According to r2SCAN, CHf$_3$O$_4$ [Cmcm] has a volume of 14.1 Å³/atom.

According to r2SCAN, MoSiTc [P$\bar{6}$2m] has a net moment of 0.00 μB/atom.

At the HSE06 level, O$_{26}$SbTa$_3$Zr$_8$ [Pnc2] shows a theoretical band gap of 4.32 eV.

At the r2SCAN, from the optical spectrum level, tin sesquiselenide (Sn$_2$Se$_3$) [R$\bar{3}$m] shows a plasma energy of the free electrons of 3.45 eV.

According to Boltzmann equation in the hybrid HSE06, Cr$_2$Ge$_2$Ni$_2$O$_9$ [P$\bar{3}$c1] (temperature: 300) (remark: without scattering by spins) has a mean lattice thermal conductivity at 300 K by the Boltzmann equation in HSE06 of 21.61 W/(m K), a lattice thermal conductivity in its worst direction at 300 K by the Boltzmann equation in HSE06 of 20.82 W/(m K) and a ratio of the best direction's lattice thermal conductivity to the worst's at 300 K by the Boltzmann equation in HSE06 of 1.11.

According to Boltzmann equation in PET-MAD, on a structure that the potential relaxed and DFT didn't, Mg3ZnO4 [I4/mmm] (temperature: 300) has a share of the lattice thermal conductivity that is tunnelling between modes at 300 K by the Boltzmann equation in a learned potential of 3.58 %, a share of the heat-carrying phonons' scattering that is by four-phonon collisions at 300 K by the Boltzmann equation in a learned potential of 6.7 %, a free path beyond which half of the heat is carried at 300 K by the Boltzmann equation in a learned potential of 111.8 nm, a lattice thermal conductivity along a at 300 K by the Boltzmann equation in a learned potential of 20.09 W/(m K), a lattice thermal conductivity along b at 300 K by the Boltzmann equation in a learned potential of 20.09 W/(m K) and a lattice thermal conductivity along c at 300 K by the Boltzmann equation in a learned potential of 17.88 W/(m K).

At the PBE0 level, BaO$_6$SnSrTi [F$\bar{4}$3m] shows a theoretical least direct gap of 5.61 eV, a theoretical band gap with spin-orbit coupling of 5.55 eV, a density of 6.27 g/cm³ and an energy above competing phases of 19 meV/atom.

At the r2SCAN+D4 level, As$_3$Se$_4$Si$_3$W$_2$ [P$\bar{6}$] shows a volume of 22.8 Å³/atom.

According to phonons at Γ and the response to a field (r2SCAN), LaNaPb$_2$Se$_4$ [Imma] (temperature: 600, bands: hse06, carriers: holes, doping: 19) has a static permittivity, as AMSET was given it of 48.2 and a polar phonon's effective energy of 20 meV.

At the r2SCAN level, CaMgCd2O4 [Pmn21] (remark: without LO-TO splitting) shows a top optical phonon of 542 cm-1.

According to r2SCAN+rVV10, the (001) SeSn$_5$Te$_4$ surface [I4/m] has an ionization energy of 4.43 eV.

At the r2SCAN+rVV10 level, the (001) Au$_2$Ta surface [Cmcm] shows a surface energy of 1.50 J/m2.

According to r2SCAN, the (041) surface of ZrGeSi [Cmcm] has a work function of 4.61 eV.

According to HSE06, B$_2$F$_7$NO$_2$ [C2] has a theoretical band gap of 6.09 eV.

According to r2SCAN, Sc5GeS4 [I4/m] has a bulk modulus of 98 GPa.

At the r2SCAN level, the (210) surface of NiBeSi [Pnma] (no spin) shows a work function of 4.84 eV.

According to HSE06, Ag$_2$AsSc$_3$Te$_4$ [R$\bar{3}$m] has a theoretical band gap of 0.00 eV.

At the r2SCAN+rVV10 level, Nb$_4$NiP [P4/mcc] shows a net moment of 0.00 μB/atom.

According to r2SCAN, RbBiNb4O12 [R3] has an energy of formation of -2.58 eV/atom.

At the r2SCAN, harmonic level, B$_{12}$Ta$_3$W$_2$ [R$\bar{3}$m] shows a top of the phonon spectrum by r2SCAN of 955 cm⁻¹, a lowest phonon among the waves that double the cell (negative if imaginary) by r2SCAN of 30 cm⁻¹ and a ratio of the lowest phonon gap's upper edge to its lower by r2SCAN (1 if there is no gap) of 1.41.

According to Meep, on r2SCAN, B$_2$Ge$_3$Os$_6$Sc$_6$Si [P$\bar{6}$] has a wire-grid extinction ratio at 365 nm of 50.2 dB and a wire-grid transmittance at 365 nm of 60 %.

At the r2SCAN level, NiO$_9$Ti$_3$Zn$_2$ [P$\bar{3}$] (remark: the magnetic order is undecided) shows a net moment of 0.13 μB/atom.

At the HSE06 level, HfO$_3$Sn [R$\bar{3}$c] (spin-unpolarized) shows a theoretical band gap of 2.92 eV.

At the Boltzmann equation in r2SCAN level, BeGeN2 [I-42d] (temperature: 300) shows a mean lattice thermal conductivity in r2SCAN at 300 K of 79.0 W/(m K), a lattice thermal conductivity in its worst direction at 300 K by the Boltzmann equation in r2SCAN of 74.29 W/(m K), a ratio of the best direction's lattice thermal conductivity to the worst's at 300 K by the Boltzmann equation in r2SCAN of 1.19, a mean width of the phonons, as a share of their frequency, at 300 K by the Boltzmann equation in r2SCAN of 0.20 % and a share of the lattice thermal conductivity that is tunnelling between modes at 300 K by the Boltzmann equation in r2SCAN of 0.00 %.

According to r2SCAN, LaNb$_3$O$_{12}$Sr$_3$Ti [R$\bar{3}$m] has a density of 5.91 g/cm³, an energy above competing phases of 60 meV/atom, a cohesive energy of 6.55 eV/atom and a states at Fermi level of 0.29 per eV per atom.

According to Eliashberg theory (on r2SCAN's linear response, with PBEsol's spin-orbit correction), CaIr$_3$OsY [R3m] (spin-orbit: if heavy) has a coherence length without defects in r2SCAN, with any correction for spin-orbit coupling of 27 nm, a spread of the superconducting gap over the Fermi surface in r2SCAN, with any correction for spin-orbit coupling of 63 % and a product of λ and the phonons' mean square energy in r2SCAN, with any correction for spin-orbit coupling of 138 meV².

At the r2SCAN level, orthorhombic NiGe [Pnma] shows a spin polarisation of the current, negative for the minority spin of 0.00 %, a lowest plasma frequency of any direction of 4.77 eV, a highest plasma frequency of any direction of 5.48 eV, a resistivity times mean free path of 13.5 10⁻¹⁶ Ω m², a resistivity times mean free path, along the best axis of 11.9 10⁻¹⁶ Ω m² and a resistivity times mean free path, along the worst axis of 16.6 10⁻¹⁶ Ω m².

According to r2SCAN+rVV10, LiMgO$_3$Ta [Imm2] has a density of 7.65 g/cm³, an energy above competing phases of 284 meV/atom, a cohesive energy of 5.87 eV/atom and a states at Fermi level of 0.14 per eV per atom.

According to r2SCAN+U, CaCdFeO$_6$Ta [R3] has an energy of formation of -2.55 eV/atom.

At the r2SCAN level, Ag$_2$Mo$_3$O$_9$ [P$\bar{3}$m1] shows a density of 6.26 g/cm³, an energy above competing phases of 99 meV/atom, a cohesive energy of 5.12 eV/atom and a states at Fermi level of 0.19 per eV per atom.

At the r2SCAN, from the optical spectrum level, GeLi$_2$Na$_4$S$_2$Sb [I4/mmm] shows a plasma energy of the free electrons of 4.82 eV.

According to r2SCAN, neodymium niobate (NdNbO$_4$) [C2/c] has a bulk modulus of 125 GPa.